{"compound": "rhombohedral BP (boron phosphide)", "space_group": "R-3m", "system": "(11-20) surface, 4.8 Å thick film", "method": "DFT-PBEsol", "remark": "doubtful: it includes the strain energy of another functional's geometry", "specific surface energy [J/m²]": 2.2}